InGaZnO4 (amorphous, low density, 5.53 g/cm³), H atom (neighbours Ga at 1.58 Å (which has 3 O); nearest O at 2.76 and 2.87 Å) at an O vacancy holding one H (charge -1; as H on metal; the missing O was bonded to 2 In and 1 Ga; nearest metals Ga at 2.0 Å, In at 2.6 Å, In at 2.9 Å, Ga at 2.9 Å and Zn at 3.3 Å); r²SCAN (remark: such values missed their lab check, which had only other elements; a learned potential made the glass; metals trap two of the electrons, and in HSE06 such forms are almost never as stable as charge +1); quadrupole coupling C_Q of ²H: 0.066 MHz; field-gradient asymmetry η: 0.13
amorphous Ga-Zn oxide (Ga:Zn = 2:1), H atom (neighbours Ga at 1.73 Å (which has 4 O), Ga at 1.83 Å (4 O); nearest O at 2.50 and 2.53 Å) at an O vacancy holding two H (charge +2; as one H on metal and a hydroxyl; the missing O was bonded to 3 Ga; nearest metals Ga at 1.6 Å, Ga at 2.0 Å, Ga at 2.3 Å, Zn at 3.1 Å and Ga at 3.2 Å); LAK on r²SCAN geometries (remark: such values missed their lab check, which had only other elements; a learned potential made the glass); quadrupole coupling C_Q of ²H: 0.059 MHz; field-gradient asymmetry η: 0.27